Simulation summary

a-InZnO (In:Zn = 1:5), O atom (neighbours Zn at 1.97 Å (which has 4 O), Zn at 2.01 Å (5 O), Zn at 2.01 Å (4 O), In at 2.21 Å (5 O)), defect-free, quenched sample 4, 1 eV broadening, energy scale calibrated to ZnO's measured peak by r2SCAN with a full core hole (remark: such values missed their lab check; a learned potential made the glass) => onset of the O K-edge absorption (where the cross-section reaches 0.25 Mb) 531.69 eV, centroid of the O K-edge absorption (over 528 to 548 eV) 538.58 eV, peak energy of the O K-edge absorption (1st of 3 peaks) 533.0 eV, peak energy of the O K-edge absorption (2nd of 3 peaks) 535.0 eV, peak energy of the O K-edge absorption (3rd of 3 peaks) 538.4 eV
α-cristobalite SiO₂(101) with a single-silanol density of 4.9 nm⁻², band of the symmetric C-H stretch of CH3 bonded to O (one mode per cell) at the reacting site after the step O-HfCl3* + MeOH → O-HfCl2(OMe)* + HCl (earlier: HfCl4 binds at O-H and loses Cl as HCl), 1.6 nm² cell by PBEsol (remark: the product may have lower forms) => mean length of the stretching bonds 1.105 Å
the reaction CHCHN* → C2H2* + N* on Al-terminated NiAl(100) by RPBE//rev-vdW-DF2 (remark: not checked against measurements) => reaction energy (each species adsorbed separately) -0.13 eV
zinc-blende CdTe (F-43m), Bi on Cd's site by r2SCAN+rVV10 with HSE06 band edges (remark: a further charge may be stable) => highest stable charge 1 e, lowest stable charge 0.00 e
C-type yttria, Si-vacancy pair (Si_Y–V_Y), charge -1, spin 1/2, on the Y site with 6 O at a mean 2.28 Å and the Y site with 6 O at a mean 2.28 Å, about C1 symmetry, nucleus: O with 4 Y at 2.21 to 2.33 Å, 2.78 Å from the atom with the most spin by HSE06 (remark: this charge is never the stable one) => net p spin on the atom (in its PAW sphere) 0.035 electrons
the reaction CoCp(CO)2* → CoCp(CO)* + CO* on Si-terminated CoSi2(111) precovered with 8.1 Cl per nm², 1.49 nm² cell by r2SCAN+rVV10//rev-vdW-DF2 (remark: the same calculation in rev-vdW-DF2 missed its lab check on clean surfaces' barriers; the surface itself rearranges; it binds differently on the clean surface) => energy of the transition state less that on the clean surface, both relative to the gas 1.34 eV
a shorted capacitor of wurtzite AlN (0001) between Al(111) electrodes, 8 cation planes thick, fcc Al strained to fit the film, abrupt single-domain model, polarized from bottom to top, with one N vacancy in the outermost layer at the top interface, one per 58 Å², neutral cell by r2SCAN+rVV10 (remark: not checked against measurements; an electrode reconstructed) => vacancy formation energy (relative to N2 at 0 K, uncorrected) 4.53 eV, number of electrons that the defect gives the bottom electrode's own atoms (Bader) 0.03, number of electrons that the defect gives the top electrode's own atoms (Bader) -0.47
pristine (-111) facet of m-HfO₂, C atom (bonded to 3 H and N; one of 6 alike) of intact adsorbed SiH(NMe2)3, coverage 0.76 per nm² by HSE06 ΔSCF on r2SCAN+rVV10 geometries (remark: not checked against measurements) => core-level C 1s binding-energy shift (relative to C bonded to 3 H and N in gaseous SiH(NMe2)3) -0.31 eV
non-crystalline In–Ga–Zn oxide with [In]:[Ga]:[Zn] = 2:1:3, O atom (bonded to 1 In and 2 Zn at 1.86 to 2.04 Å), defect-free, quenched sample 3 by r2SCAN (remark: such values missed their lab check; a learned potential made the glass) => quadrupole coupling C_Q of ¹⁷O 4.69 MHz, field-gradient asymmetry η 0.74
tetragonal STO, Tc incorporated on the Ti sublattice, charge -1, spin 1, about C2h symmetry, nucleus: O with 1 Ti at 1.86 Å, 1 Tc at 2.02 Å and 4 Sr at 2.75 to 2.80 Å, 2.02 Å from the atom with the most spin, mean of 2 alike by DD-PBE0 on HSE06 geometries (remark: some of the distortion may be the host's own) => isotropic ¹⁷O hyperfine coupling a 0.69 MHz, axial ¹⁷O hyperfine coupling b (A∥ = a + 2b) 2.04 MHz, quadrupole coupling eQVzz/h of ¹⁷O -2.02 MHz, net spin on the atom (in its Voronoi cell) 0.053 electrons
reaction Ta((CH3)3CN)(N(CH3)2)N* + H* → Ta((CH3)3CN)N* + HN(CH3)2* on N-terminated ε-TaN(10-11) by rev-vdW-DF2 (remark: this method missed its lab check; the saddle is only one stage's, and another may be higher; DFT didn't follow the whole path) => activation barrier from the separately adsorbed reactants 2.37 eV
4H-silicon carbide, F-P pair (F_C–P_C), 4H polytype, charge +1, spin 1/2, on the quasi-cubic site of C and the quasi-cubic site of C, about C1 symmetry by r2SCAN on HSE06 geometries => net spin on all the C atoms 0.25 electrons, net spin on all the F atoms 0.06 electrons, net spin on all the P atoms 0.02 electrons, net spin on all the Si atoms 0.67 electrons